| compound | symmetry | case | method | remark | result |
|---|---|---|---|---|---|
| RhCl(CO)2* on NH-precovered Rh(111), 6.0 NH nm⁻² | - | 1.01 nm² cell | rev-vdW-DF2 | the layer rearranges into a higher form than its reference, and a lower one may exist | shortest bond from adsorbate Rh to surface Rh 2.52 Å; shortest bond from adsorbate C to surface Rh 1.97 Å; longest Rh-C bond length within the adsorbate 1.99 Å; C-O bond length within the adsorbate 1.19 Å; Rh-Cl bond length within the adsorbate 2.31 Å |
| the aqueous cleavage of the Si-Si bond of Si(OH)3-SiH3 (a cluster model of silicon) by water (helped by H3PO4) | - | 3 further explicit waters, etchant at 1 mol/L, associative path | r²SCAN-D4/SMD//B3LYP-D4 | this method missed its lab check | Gibbs energy of the reactant complex relative to the separated reactants (25 °C) 15.5 kJ/mol; Gibbs energy of the intermediate relative to the separated reactants (adduct, 25 °C) 69.5 kJ/mol; Gibbs energy of the second transition state relative to the separated reactants (Si-Si breaks and 3 H transfers, 25 °C) 95.1 kJ/mol; Gibbs energy of the product complex relative to the separated reactants (25 °C) -84.2 kJ/mol |
| W (110), bare | - | reaction [C5H14NSi]* + AlMe3 → Me* + [C5H14NSi]AlMe2* (AlMe3 = trimethylaluminium) at a full inhibitor layer of (dimethylamino)trimethylsilane (bound by SiMe3(NMe2) → SiC5H14N* + ½ H2; 2.0 per nm²), 1.48 nm² cell, gas at 10 Pa | transition-state theory on rev-vdW-DF2//r²SCAN+rVV10 | not checked against measurements; from a constrained structure, not a true saddle; with estimated vibrations | log10 of the rate constant of the reaction from the adsorbed state in s⁻¹ (250 °C) 8.8 |
| amorphous SiO2 surface bearing 4.1 OH groups per nm² | - | RuO4 adsorbed on a full inhibitor layer of (dimethylamino)trimethylsilane (bound by SiMe3(NMe2) + H* → SiC3H9* + C2H7N; 2.8 per nm²), 1.45 nm² cell, gas at 10 Pa | transition-state theory on rev-vdW-DF2//r²SCAN+rVV10 | not checked against measurements; one patch of a glass that a learned potential made; the slab has a lower form; with estimated vibrations | log10 of the equilibrium fractional coverage by the intact molecule, ignoring reactions (250 °C) -10.4 |
| intermediate in the aqueous oxidation of the Si-Si bond of SiHF2-SiH3 (a cluster model of silicon) by peracetic acid | - | 3 further explicit waters, etchant at 1 mol/L, multistep oxidation; at this point: adduct | ωB97M-V/SMD//B3LYP-D4 | - | Si-Si Wiberg bond order (bond to the leaving group) 0.92; intrinsic atomic orbital charge on the central Si 1.30 e; intrinsic atomic orbital charge on the leaving Si 0.30 e; Si-O Wiberg bond order (new bond) 0.44 |
| amorphous Al2O3 surface bearing 7.2 OH groups per nm² | - | reaction PhCOOH → C7H5O2* + H* (by O-H scission; PhCOOH = benzoic acid), 1.11 nm² cell, gas at 10 Pa | transition-state theory on r²SCAN+rVV10 | this method missed its lab check on sticking probabilities; includes a surface proton's move; one patch of a glass that a learned potential made; other bonds change too; the slab has a lower form | log10 of the prefactor of the reaction from the adsorbed state in s⁻¹ (250 °C) 13.6; log10 of the rate constant of the reaction from the adsorbed state in s⁻¹ (250 °C) 11.0 |
| silicon carbide | P6_3mc, #186 | Na_i at the C-terminated core of the 30° Shockley partial of a basal-plane dislocation, 4H polytype, Burgers vector 1/3⟨1-100⟩, line along ⟨11-20⟩, glide plane (0001), core structure: glide set, with its core atoms paired along the line, one defect per 12.3 Å of line | r2SCAN | - | distance from Na to its nearest atom (at the core, charge +1) 2.26 Å; Löwdin charge of Na (at the core, charge +1) 0.82 e; distance of its best site from the core's centre (charge +1) 0.4 Å; excess Voronoi volume of its best site in the clean core (charge +1) 3.5 % |
| aluminum arsenide | - | H_i, charge -1, atom: Al with 1 H at 1.86 Å and 4 As at 2.44 to 2.70 Å, 1.9 Å from the defect | HSE06 ΔSCF on r²SCAN geometries | such values missed their lab check, which had only other elements | core-level Al 2p binding-energy shift (relative to the perfect crystal) -0.43 eV |